1. Y$_2$Sc$_4$InN$_7$ (Cm): LDA shortest bond length from Sc to its first coordination sphere 2.202 Å, longest Sc–neighbour distance in the first coordination sphere 2.356 Å
2. ScInSi2O7 (C2): PBEsol shortest bond length from Sc to its first coordination sphere 2.079 Å, longest Sc–neighbour distance in the first coordination sphere 2.163 Å
3. YScInN$_3$ (Cm): r2SCAN shortest bond length from Sc to its first coordination sphere 2.225 Å, longest Sc–neighbour distance in the first coordination sphere 2.442 Å
4. Sc2Ga2Al3N7 (Cm): PBEsol shortest bond length from Sc to its first coordination sphere 2.117 Å, longest Sc–neighbour distance in the first coordination sphere 2.227 Å
5. wolframite-type ScTaO$_4$: PBEsol shortest bond length from Sc to its first coordination sphere 2.070 Å, longest Sc–neighbour distance in the first coordination sphere 2.164 Å
6. ordered Sc$_{0.8}$In$_{0.2}$N (C2/m): PBEsol shortest bond length from Sc to its first coordination sphere 2.186 Å, longest Sc–neighbour distance in the first coordination sphere 2.269 Å
7. LaYSc$_2$O$_6$ (Cm): LDA shortest bond length from Sc to its first coordination sphere 1.977 Å, longest Sc–neighbour distance in the first coordination sphere 2.237 Å
8. NaSc2AuO4 (C2/m, monoclinic): PBE shortest bond length from Sc to its first coordination sphere 2.087 Å, longest Sc–neighbour distance in the first coordination sphere 2.203 Å
9. ScInO2Se (P2/m): PBEsol shortest bond length from Sc to its first coordination sphere 1.991 Å, longest Sc–neighbour distance in the first coordination sphere 1.991 Å
10. Sc2GaAl3N6 (Cm): PBEsol shortest bond length from Sc to its first coordination sphere 2.130 Å, longest Sc–neighbour distance in the first coordination sphere 2.239 Å
11. thortveitite (Sc2Si2O7) (C2/m): PBEsol shortest bond length from Sc to its first coordination sphere 2.078 Å, longest Sc–neighbour distance in the first coordination sphere 2.175 Å
12. ordered ScGa$_{0.5}$Al$_{0.5}$O$_3$ (Cm): r2SCAN shortest bond length from Sc to its first coordination sphere 1.961 Å, longest Sc–neighbour distance in the first coordination sphere 2.247 Å